{"formula": "c-In2O3", "case": "nitrogen-on-oxygen substitution complexed with a magnesium-on-indium substitution, charge +2, spin 1, on the In site with 6 O at a mean 2.19 Å, about C1 symmetry, nucleus: In with 5 O at 2.10 to 2.17 Å, 3.47 Å from the atom with the most spin", "xc": "DD-PBE0 on HSE06 geometries", "remark": "the isotropic part lacks core polarization", "isotropic hyperfine coupling constant a_iso for ¹¹⁵In [MHz]": 4.17, "axial hyperfine parameter b for indium-115 (with A∥ = a + 2b) [MHz]": 1.98}